First-principles data

According to rev-vdW-DF2, C₂H₄-covered Ir(100) (supercell area of 1.19 nm²) (remark: a forced packing, past saturation) has a work function Φ at 7.6 nm⁻² of 4.17 eV and a mean Bader charge per adsorbate at 7.6 per nm² of -0.20 e.
At the r²SCAN+rVV10 level, initially clean cubic TaN(100) after adsorption of 5.2 O atoms per nm² (0.77 nm² supercell) (remark: a rebuilt layer, which a real surface needn't reach; the starting surface has a lower form) shows a work function of 4.49 eV.
According to rev-vdW-DF2, C5H5 adsorbed on Rh(100) (supercell area of 1.16 nm²) (remark: a forced packing, past saturation) has a work function Φ at 4.3 nm⁻² of 4.10 eV and a mean Bader charge per adsorbate at 4.3 per nm² of -0.27 e.
At the rev-vdW-DF2 level, EtCp/RuAl(110) (Al/Ru-terminated) (supercell area of 1.01 nm²) shows a work function Φ at 1.0 nm⁻² of 3.98 eV, a mean Bader charge per adsorbate at 1.0 per nm² of -0.74 e, a work function Φ at 2.0 nm⁻² of 3.57 eV, a mean Bader charge per adsorbate at 2.0 per nm² of -0.74 e, a work function Φ at 3.0 nm⁻² of 3.48 eV and a mean Bader charge per adsorbate at 3.0 per nm² of -1.03 e.
According to r²SCAN+rVV10, Cl-adsorbed Pd(100) (θ = 13.2 Cl/nm², initially adsorbate-free surface) (1.21 nm² supercell) (remark: a rebuilt layer, which a real surface needn't reach; its electronic state is in doubt; r2SCAN+rVV10's magnetism here may be an artefact; this method missed its lab check on level shifts) has a work function of 6.08 eV and a change in surface work function compared with the surface before modification of 0.94 eV.
At the PBEsol on rescaled r²SCAN geometries level, a freestanding 0.47-nm-thick (110)-oriented thin film of cubic tantalum monocarbide (Fm3̄m, cubic) (3-layer slab) (remark: this method missed its lab check on elements' work functions) shows a work function of 4.32 eV.
According to rev-vdW-DF2, an adsorbed layer of C₂H₅ on Al-terminated NiAl(100) (supercell area of 1.0 nm²) (remark: a forced packing, past saturation) has a work function Φ at 10.0 nm⁻² of 4.14 eV, a mean Bader charge per adsorbate at 10.0 per nm² of -0.70 e, a work function Φ at 12.1 nm⁻² of 3.90 eV and a mean Bader charge per adsorbate at 12.1 per nm² of -0.73 e.
According to rev-vdW-DF2, a NH₂ adlayer on Al-terminated tetragonal D0₂₃ ZrAl₃(110) (supercell area of 1.47 nm²) (remark: the surface itself rearranges; at best metastable in rev-vdW-DF2; lies above a mixture of thinner and denser layers in rev-vdW-DF2; may be far too high, as forms that rebuild the surface were set aside) has a work function Φ at 15.0 nm⁻² of 2.23 eV and a mean Bader charge per adsorbate at 15.0 per nm² of -0.88 e.
At the RPBE//r²SCAN+rVV10 level, initially bare Al(100), after adsorbing 3.1 N per nm² (1.27 nm² cell) (remark: a rebuilt layer, which a real surface needn't reach; r2SCAN+rVV10 missed its lab check on level shifts) shows a work function of 4.10 eV and a change in surface work function compared with the surface before modification of -0.14 eV.
At the rev-vdW-DF2//r²SCAN+rVV10 level, F-adsorbed Au(111) (θ = 4.6 F/nm², initially adsorbate-free surface) (0.87 nm² supercell) (remark: r2SCAN+rVV10 missed its lab check on level shifts) shows a work function of 6.64 eV and a change in surface work function compared with the surface before modification of 1.20 eV.
According to PBEsol on rescaled r²SCAN geometries, a free-standing 0.93 nm diameter [001] nanowire of PdSi (Pnma) (28 atoms per repeat, as Pd14Si14) (remark: this method missed its lab check on elements' work functions; partly reconstructed from the ideal cut) has a work function of 4.48 eV.
According to rev-vdW-DF2, CH₃CH(CH₂)CH₃/η2-CuAl(001) (Al/Cu-terminated, b < c < a setting) (supercell area of 1.23 nm²) (remark: the surface itself rearranges; a forced packing, past saturation) has a work function Φ at 6.5 nm⁻² of 4.29 eV and a mean Bader charge per adsorbate at 6.5 per nm² of -0.67 e.
According to r2SCAN, a freestanding nanowire (growth direction [110], diameter 0.8 nm) of cubic hafnium mononitride (Fm3̄m, cubic) (14 atoms per unit cell, composition Hf₇N₇) (remark: this method missed its lab check on elements' work functions; magnetic here, unlike the bulk, perhaps spuriously; counted from a Fermi level inside its gap) has a work function of 3.52 eV.
At the rev-vdW-DF2 level, an adlayer of PtCp on Pt(111) (supercell area of 1.69 nm²) (remark: at best metastable in rev-vdW-DF2; a forced packing, past saturation) shows a work function Φ at 5.9 nm⁻² of 4.65 eV and a mean Bader charge per adsorbate at 5.9 per nm² of 0.03 e.
According to r2SCAN, a freestanding nanowire (growth direction [100], diameter 1.5 nm) of tetragonal Al₃Os₂ (I4/mmm, tetragonal) (40 atoms per unit cell, composition Al₂₄Os₁₆) (remark: this method missed its lab check on elements' work functions; magnetic here, unlike the bulk, perhaps spuriously) has a work function of 4.19 eV.
At the PBEsol on rescaled r²SCAN geometries level, a freestanding 0.45-nm-thick (001)-oriented thin film of orthorhombic AlCu₃ (Pmmn, orthorhombic) (4-layer slab, symmetric Al/Cu termination with the cut plane 0.77 Å above the nearest Cu layer beneath it, a shorter than b) (remark: this method missed its lab check on elements' work functions) shows a work function of 4.68 eV.
According to RPBE on rescaled r²SCAN geometries, a freestanding 2.29-nm-thick (110)-oriented thin film of cubic platinum dialuminide (Fm3̄m, cubic) (11-layer slab) (remark: this method missed its lab check on elements' work functions) has a work function of 4.40 eV.
According to r²SCAN+rVV10, one Sc atom on a free-standing graphene membrane with a F-terminated nanopore made by removing one six-membered ring, with 6 rim atoms bearing one F each (adatom binding site, substrate supercell of 72 atoms) has a WF, atom side of 2.79 eV.
At the PBEsol on rescaled r²SCAN geometries level, a freestanding nanowire (growth direction [110], diameter 0.79 nm) of cubic osmium monosilicide (Pm3̄m, cubic) (16 atoms per unit cell, composition Os₈Si₈) (remark: this method missed its lab check on elements' work functions) shows a work function of 4.70 eV.
According to rev-vdW-DF2//r²SCAN+rVV10, initially bare Mo(211), after adsorbing 1.0 S per nm² (0.97 nm² cell) (remark: r2SCAN+rVV10 missed its lab check on level shifts; r2SCAN+rVV10's magnetism here may be an artefact) has a work function of 4.42 eV and a change in surface work function compared with the surface before modification of 0.06 eV.